Simulation summary

MnHgTe2 (manganese mercury telluride) [R3m], (11-20)-oriented surface, 6.8 Å thick layer; PBE (remark: not the ground state; doubtful); density of states within about 0.2 eV of the Fermi level 0.144 states/eV per atom; spin polarisation near the Fermi level -40.41 %
CdO (cadmium oxide) [Fm-3m], (001)-oriented surface, 16.5 Å thick layer; PBE+D3(BJ); density of states within about 0.2 eV of the Fermi level 0.044 states/eV per atom
intermetallic AgCuIn4, thin film exposing the (100) face, ca. 10 Å thick, outermost indium exchanged for aluminum; r2SCAN; density of states within about 0.2 eV of the Fermi level 0.281 states/eV per atom
orthorhombic PtGe, (001)-oriented surface, 12.1 Å thick layer; optB88-vdW; density of states within about 0.2 eV of the Fermi level 0.345 states/eV per atom
Sn2GeSi [C2/m]; PBE (remark: doubtful); density of states within about 0.2 eV of the Fermi level 0.077 states/eV per atom
CoNiSi4 (cobalt nickel silicide) [C2/m], (001)-oriented surface, 6.4 Å thick layer; LDA; density of states within about 0.2 eV of the Fermi level 0.418 states/eV per atom
ZrSSe [P63mc]; LDA (remark: doubtful); density of states within about 0.2 eV of the Fermi level 0.210 states/eV per atom
intermetallic CsK3 [P4/mmm]; PBE+D3(BJ); density of states within about 0.2 eV of the Fermi level 0.899 states/eV per atom
SrZn2Si2 [Imm2]; PBEsol; density of states within about 0.2 eV of the Fermi level 0.235 states/eV per atom
ZrSnS2Se2 [P2/m], sheet, 2 layers; PBE+D3(BJ) (remark: doubtful); density of states within about 0.2 eV of the Fermi level 0.145 states/eV per atom
HfZrSe3Te [Pm], sheet, 3 layers; PBEsol (remark: doubtful); density of states within about 0.2 eV of the Fermi level 0.139 states/eV per atom
HfGa [P-6m2]; PBEsol; density of states within about 0.2 eV of the Fermi level 1.052 states/eV per atom; mean Fermi velocity 3.936 10⁵ m/s
HfNiGe2 (hafnium nickel germanide) [Pmn2_1], (100)-oriented surface, 3.9 Å thick layer; PBE; density of states within about 0.2 eV of the Fermi level 0.513 states/eV per atom
intermetallic WMo [Imma], (001)-oriented surface, 9.0 Å thick layer; LDA (remark: doubtful); density of states within about 0.2 eV of the Fermi level 0.891 states/eV per atom
intermetallic TaRe2 [I4/mmm], (110)-oriented surface, 6.7 Å thick layer; PBEsol; density of states within about 0.2 eV of the Fermi level 0.955 states/eV per atom
intermetallic CoAl3 [Pm-3m], (111)-oriented surface, 6.5 Å thick layer; PBE; density of states within about 0.2 eV of the Fermi level 0.651 states/eV per atom
Heusler Pd2LiGe, (110)-oriented surface, 4.2 Å thick layer; PBEsol; density of states within about 0.2 eV of the Fermi level 0.420 states/eV per atom
intermetallic Nb2CoCuSn2 [P3m1]; r2SCAN; density of states within about 0.2 eV of the Fermi level 0.717 states/eV per atom
intermetallic MoNi4 [I4/m], (110)-oriented surface, 12.2 Å thick layer; LDA; density of states within about 0.2 eV of the Fermi level 1.084 states/eV per atom
In2NSb [R3m]; r2SCAN; density of states within about 0.2 eV of the Fermi level 0.310 states/eV per atom; mean Fermi velocity 5.451 10⁵ m/s
C54 TiGe2 [Fddd], (100)-oriented surface, 3.7 Å thick layer; PBE; density of states within about 0.2 eV of the Fermi level 0.663 states/eV per atom
CeS (cerium sulfide) [Fm-3m]; PBE (remark: doubtful); density of states within about 0.2 eV of the Fermi level 2.473 states/eV per atom
TiVCN [R3m], (11-20)-oriented surface, 7.4 Å thick layer; PBE; density of states within about 0.2 eV of the Fermi level 0.550 states/eV per atom
WGeSi [I4mm]; revPBE; density of states within about 0.2 eV of the Fermi level 0.186 states/eV per atom; mean Fermi velocity 4.708 10⁵ m/s